Simulation summary

non-crystalline In-Ga oxide of metal composition In:Ga = 1:1, In atom (bonded to 5 O at 2.07 to 2.23 Å) (the higher in coupling of 2 such), pristine, quenched model 3; LAK on r2SCAN geometries (remark: such values missed their lab check, which had only other elements; a learned potential made the glass); ¹¹⁵In nuclear quadrupole coupling constant (C_Q): 326 MHz
scandium-doped Hf0.5Zr0.5O2, antipolar orthorhombic phase (Pbca), 6.25% of cation sites doped, 1.56% of oxygen sites vacant as compensation, in-plane lattice fixed to the polar phase's (001) plane at +3% biaxial strain, most stable orientation of this phase, one Hf15Zr15Sc2O63 special quasirandom structure; r2SCAN+rVV10 (remark: not checked against measurements); shortest edge length of the pseudo-cubic unit cell: 4.896 Å; intermediate pseudo-cubic cell parameter: 5.191 Å; longest pseudocubic lattice parameter: 5.398 Å
RuAl(110) (clean surface), S atom (bonded to 2 H, and to 2 Ru of the surface) of intact adsorbed H2S, θ = 1.00 nm⁻²; PBEsol ΔSCF on r2SCAN+rVV10 geometries (remark: not checked against measurements; at best metastable, as a reacted form is lower); work-function-corrected S 2p3/2 binding energy shift vs. S with 2 bonded H neighbours in H2S vapour (Φ of the adsorbate-free surface added): -1.17 eV
non-crystalline Ga-Zn oxide of metal composition Ga:Zn = 5:1, O atom (bonded to 3 Ga; 3.02 Å from the defect) at an O vacancy (charge 0; the missing O was bonded to 3 Ga; nearest metals Ga at 1.5 Å, Ga at 1.6 Å, Ga at 2.2 Å, Ga at 3.4 Å and Ga at 3.7 Å); r2SCAN meta-GGA (remark: such values missed their lab check; a learned potential made the glass); ¹⁷O NMR quadrupolar coupling parameter C_Q: 4.88 MHz; η_Q: 0.60